DFT results

| Compound | Space group | Theory | Density of states within about 0.2 eV of the Fermi level [states/eV per atom] |
|---|---|---|---|
| Mg2Rh2P | P4/mbm | DFT (LDA) | 0.463 |